Simulation summary

formula & space group & functional & remark & result \\
\hline
CsCuVSe3 & Cmc21 & r²SCAN & the magnetic order is undecided & site magnetic moment (max.) 1.31 μ_B; magnetization 0.07 T; energy change from FM to the most stable non-FM ordering 0.1 meV per magnetic atom \\
AlCrO3 & R-3 & GGA-PBE & - & site magnetic moment (max.) 2.30 μ_B; magnetization 0.00 T; energy change from FM to the most stable non-FM ordering -143 meV per magnetic atom \\
NaTi2O4 & Pmmn, #59 & r²SCAN+U & the magnetic order is undecided & site magnetic moment (max.) 0.63 μ_B; magnetization 0.00 T; energy change from FM to the most stable non-FM ordering 0.0 meV per magnetic atom \\
Mn2FeWO6 & P1, #1 & r²SCAN+U & - & site magnetic moment (max.) 4.16 μ_B; magnetization 0.41 T; energy change from FM to the most stable non-FM ordering -26 meV per magnetic atom \\
TlFe2O4 & Fd-3m, #227 & r²SCAN+U & - & site magnetic moment (max.) 3.98 μ_B; magnetization 1.20 T; magnitude of the spin polarization at the Fermi level 83 %; energy change from FM to the most stable non-FM ordering 13 meV per magnetic atom \\
Nb2V4ZnAl & P4/mmm, #123 & r²SCAN & - & site magnetic moment (max.) 2.02 μ_B; magnetization 0.00 T; magnitude of the spin polarization at the Fermi level 0.0 %; energy change from FM to the most stable non-FM ordering -289 meV per magnetic atom \\
Ni2AsO6 & P312, #149 & r²SCAN & - & site magnetic moment (max.) 1.77 μ_B; magnetization 0.42 T; magnitude of the spin polarization at the Fermi level 99 %; energy change from FM to the most stable non-FM ordering 41 meV per magnetic atom \\
AgVI3 & R-3, #148 & r²SCAN+rVV10 & - & site magnetic moment (max.) 2.67 μ_B; magnetization 0.22 T; energy change from FM to the most stable non-FM ordering 1 meV per magnetic atom \\